Computed values

1. Ru(C6H6) + CH3OH → RuH(C6H6)(CH3O) (gas phase, oxidative addition): PBE0-D3(BJ)//ωB97X-D3(BJ) (ωB97X-V for some structures) (remark: the same calculation in ωB97M-V missed its lab check on activation energies) activation enthalpy at 298 K relative to the separated reactants on the triplet surface 26.5 kJ/mol